Within rVV10, C₈H₈N₂Se₂ (C2/c) (pressure: 3 GPa) is found to have a cell volume per atom of 10 Å³ per atom. Within r²SCAN, C11b Cr2Al (I4/mmm) (+0.5% uniaxial strain along [001]) is found to have a unit-cell parameter a of 2.926 Å, a c-axis lattice parameter of 8.680 Å, a crystal density of 5.855 g/cc, a mean nearest-neighbour distance of 2.443 Å, a min. Al–1NN distance of 2.620 Å and a maximum distance from Al to its first-shell neighbors of 2.926 Å. When unstrained Cr2Al (I4/mmm) is measured, the density is 5.633 g/cm³ (X-ray). When unstrained Cr2Al (MoSi2 type, I4/mmm) is measured, a = 3.01 Å. MnPd (P4/mmm) (at 3 GPa) was studied in HSE06 (remark: not the ground state), where its calculated band-gap energy equals 0.0 eV. Al₃Ir₃Si (R-3m) (cell parameters taken from Co₃Al₃Si) was studied in r²SCAN, where its elastic stiffness c33 equals 667.7 GPa, its elastic stiffness c44 equals 148.1 GPa, its Poisson's ratio (Voigt–Reuss–Hill average) equals 0.330, its vL (polycrystal) equals 6.985 km s⁻¹, its transverse wave speed cT in a polycrystalline solid equals 3.515 km s⁻¹ and its ΘD (elastic) equals 507.1 K. MoTiAs (P-62m) was studied in r²SCAN, where its cell volume per atom equals 16 Å³ per atom. Within HSE06, bcc Sn (Im-3m) is found to have a N(E) within ~0.2 eV of EF of 0.510 states/eV per atom and a mean Fermi velocity ⟨vF⟩ of 17.00 10⁵ m/s. Mg2TeO5 (Cmcm) was studied in r²SCAN (remark: doubtful: two programs disagree under PBEsol), where its calculated smallest direct gap equals 3.017 eV. half-Heusler TiNiGe (F-43m) (+2.4% uniaxial strain along [111], other dimensions held) was studied in GGA-PBEsol, where its effective mass of electrons equals 0.90 m_0. Within PBEsol+U, cubic perovskite NiAgF₃ (Pm-3m) is found to have an effective mass of electrons of 0.43 m_0. Ge₄Si₅C₃ (Pm) (pressure: 8 GPa) was studied in GGA-PBEsol, where its cell volume per atom equals 15 Å³ per atom. Ag₂SiO₃ (P2₁2₁2₁) (ε_biax = -0.75% in the (001) plane) was studied in r²SCAN, where its effective mass of electrons equals 0.50 m_0. Within PET-OMat-S (machine-learned potential), In2Ga3Al2As7 (R3m) is found to have a ΔEf of -0.3 eV/atom. Zn₃Ni₄Fe (P4/mmm) (ε_biax = +2% in the (001) plane, all other strains zero) was studied in BEEF-vdW, where its calculated band-gap energy equals 0.0 eV. Cu₂BeSiTeSe₃ (Cm) was studied in PBEsol+D3 (remark: doubtful: it includes the strain energy of another functional's geometry), where its energy per atom referenced to the P1-ordered phase with 67% unlike pairs equals 28.84 meV per atom. Zn₂Be₂STe₃ (Pmm2) (pressure: 0.5 GPa) was studied in GGA-PBEsol, where its calculated smallest direct gap equals 1.468 eV. Within HSE12s, Ni₆Sc₂B (Fm-3m) is found to have a cell volume per atom of 12 Å³ per atom.